GdIn6GaSe20 (space group P21)
functional: r2SCAN+rVV10
bulk modulus: 17 GPa

BaHfF6 (space group R-3)
functional: r²SCAN
bulk modulus: 42 GPa

yttrium zirconium tungsten carbide (Y₄Zr₅W₂C₈) (space group #12)
functional: r²SCAN
bulk modulus: 150 GPa

barium magnesium oxide (BaMgO₂) (space group #63)
functional: r²SCAN
bulk modulus: 94 GPa